DFT results

Within r²SCAN, a (100) slab of CrH2 (chromium dihydride) (I4/mmm) (CrH2 termination above CrH2) is found to have a surface energy of 1.19 J/m².

A (100) slab of Ti5N2 (C2/c) (a half layer of Ti termination above Ti and N) was studied in r²SCAN, where its surface energy equals 2.35 J/m².